GGA-PBEsol predicts that the Σ5 (310)[001] symmetric tilt grain boundary in rock-salt TaC (remark: not checked against measurements) has a GB energy of 2.438 J/m².
RPBE predicts that fcc silver bicrystal with a Σ5 (210) symmetric tilt boundary, common axis [001] (remark: the same calculation in r2SCAN missed its lab check) has a GB energy of 0.462 J/m².
GGA-PBEsol gives the Σ3 [11̄0] asymmetric tilt grain boundary joining the (221̄) and (001) planes in rocksalt HfN (remark: not checked against measurements; a lower structure may exist) a GB energy of 1.753 J/m².
RPBE predicts that a twin boundary on the (112̄1) plane of WC-structure WC (remark: not checked against measurements) has a GB energy of 2.520 J/m².
RPBE gives the Σ11 (441)/(-2-25)[1-10] asymmetric tilt grain boundary in CsCl-type RhAl (remark: not checked against measurements) a GB energy of 1.372 J/m².
r²SCAN predicts that a (426̄1) twin boundary in MoP with the WC structure (remark: not checked against measurements) has a GB energy of 1.818 J/m² and an interfacial excess volume per unit area of 0.30 Å.
r²SCAN predicts that the asymmetric 43.1° grain boundary (3 -15 5)/(13 -9 3) (Σ37) in L12 Al3Sc (remark: not checked against measurements) has a GB energy of 1.19 J/m².
GGA-PBEsol gives the asymmetric 24.2° tilt grain boundary about [0001], (8 -9 1 0)/(2 -1 -1 0) in hcp Ru (remark: not checked against measurements) a GB energy of 2.19 J/m².
r²SCAN gives the (110) twin boundary in C54 TiSi2 (with a the shortest axis and c the longest) (remark: not checked against measurements; a lower structure may exist) a GB energy of 0.934 J/m² and an excess volume per unit interface area of 0.28 Å.
GGA-PBEsol predicts that the Σ21 (541)[-111] symmetric tilt grain boundary in bcc W (remark: the same calculation in r2SCAN missed its lab check) has a GB energy of 2.461 J/m².
r²SCAN predicts that the Σ3 (111)[1-10] symmetric tilt grain boundary in rock-salt ZrN (remark: not checked against measurements) has a GB energy of 0.054 J/m² and an excess volume per unit interface area of 0.08 Å.
RPBE gives the Σ13 (320)[001] symmetric tilt grain boundary in β-Sn (remark: the same calculation in r2SCAN missed its lab check; may depend on the cell's size) a GB energy of 0.166 J/m².
r²SCAN predicts that the asymmetric 38.8° grain boundary (-8 -11 10)/(16 -5 -2) (Σ95) in fcc Cu (remark: not checked against measurements; sensitive to the k-points) has a GB energy of 1.05 J/m².
r²SCAN predicts that the Σ9 (221)[1-10] symmetric tilt grain boundary in rock-salt TiN (remark: not checked against measurements) has a GB energy of 2.4 J/m² and an excess volume per unit interface area of 0.60 Å.
GGA-PBEsol predicts that the [11̄0] asymmetric tilt boundary Σ9 (771)/(5̄5̄7) in fcc-Ir (remark: the same calculation in r2SCAN missed its lab check; may depend on the cell's size) has a GB energy of 1.574 J/m².
GGA-PBEsol gives (101̄1)[12̄10] symmetric tilt grain boundary in hcp Zr (remark: the same calculation in r2SCAN missed its lab check; sensitive to the k-points) a GB energy of 0.091 J/m².
r²SCAN predicts that the asymmetric 24.7° tilt grain boundary about [110], (-6 6 5)/(-7 7 1) in bcc Mo (remark: not checked against measurements) has a GB energy of 2.07 J/m².
r²SCAN gives the (101) twin boundary in MnP-type NiSi (remark: not checked against measurements; a lower structure may exist) a GB energy of 0.573 J/m² and an excess volume per unit interface area of 0.15 Å.
GGA-PBEsol gives the (213) twin boundary in θ-CuAl2 (remark: not checked against measurements; sensitive to the k-points; may depend on the cell's size) a GB energy of 0.366 J/m².
r²SCAN predicts that the Σ11(441)/(2̄2̄5)[11̄0] asymmetric tilt GB in fcc Rh (remark: this method missed its lab check; a lower structure may exist; may depend on the cell's size) has a GB energy of 1.182 J/m² and an interfacial excess volume per unit area of 0.22 Å.
RPBE predicts that the Σ33(554)[11̄0] symmetric tilt GB in bcc Ta (remark: the same calculation in r2SCAN missed its lab check) has a GB energy of 1.394 J/m².
GGA-PBEsol gives the Σ15 (5-12)[11-2] symmetric tilt grain boundary in fluorite CoSi2 (remark: not checked against measurements; may include another fault beside the boundary; a lower structure may exist) a GB energy of 1.346 J/m².
r²SCAN gives the Σ3 (110) twist grain boundary in bcc V (remark: this method missed its lab check) a GB energy of 0.237 J/m² and an excess volume per unit interface area of 0.23 Å.
GGA-PBEsol gives the Σ33 (714)[112̄] symmetric tilt grain boundary in CsCl-type IrAl (remark: not checked against measurements) a GB energy of 1.542 J/m².
r²SCAN predicts that an asymmetric Σ3 (110)/(114) [11̄0] tilt boundary in diamond-cubic carbon (remark: not checked against measurements; may depend on the cell's size) has a GB energy of 2.578 J/m² and an interfacial excess volume per unit area of 0.18 Å.
r²SCAN gives the (102)[010] symmetric tilt grain boundary in C11b MoSi₂ (remark: not checked against measurements; a lower structure may exist) a GB energy of 2.026 J/m² and an excess volume per unit interface area of 0.41 Å.
GGA-PBEsol predicts that the asymmetric 52.2° grain boundary (3 -4 0)/(2 -11 10) (Σ75) in fcc Al (remark: not checked against measurements) has a GB energy of 0.55 J/m².
r²SCAN predicts that the Σ3 (112)[1-10] symmetric tilt grain boundary (coherent twin) in bcc Nb (remark: this method missed its lab check) has a GB energy of 0.239 J/m² and an excess volume per unit interface area of 0.03 Å.
r²SCAN gives a twin boundary on the (314̄1) plane of AlB₂-type TiB₂ (remark: not checked against measurements) a GB energy of 3.617 J/m² and an excess volume per unit interface area of 0.22 Å.
r²SCAN gives the asymmetric 61.9° grain boundary (1 -5 5)/(-7 -1 1) (Σ17) in A15 Mo3Al (remark: not checked against measurements; may depend on the cell's size) a GB energy of 2.06 J/m².
GGA-PBEsol gives the Σ3 (111) twin boundary in B20 CoSi (remark: not checked against measurements) a GB energy of 1.397 J/m².
RPBE predicts that the Σ43 (335)[1-10] symmetric tilt grain boundary in CsCl-type RuAl (remark: not checked against measurements; may depend on the cell's size) has a GB energy of 1.251 J/m².